DFT results

crystal; space group; method; result
CaTiInSi2; Cmc21; r2SCAN meta-GGA; "mass density 4.16 g/cm3; atomization energy per atom 4.07 eV/atom; electronic density of states at the Fermi level N(EF) 0.318 per eV per atom"
Ga2SiS5; Pc; r2SCAN+rVV10; magnetic moment 0.00 Bohr magnetons per atom
Co2GeS4; I-42m; r2SCAN meta-GGA; E_f -0.47 eV/atom
AuGaSe2(11-1) surface; C2; r2SCAN meta-GGA; γ_surf 0.23 J m-2
Pt2MnGa; I4/mmm; r2SCAN meta-GGA; K0 191 GPa
ordered Cd0.2Zn0.8O; Pna21; r2SCAN meta-GGA; V/N 12.6 Å³/atom
Ba3SrO3; P4/nmm; r2SCAN meta-GGA; V/N 27.6 Å³/atom
TiIrF5; P-1; r2SCAN+U; V/N 14.4 Å³/atom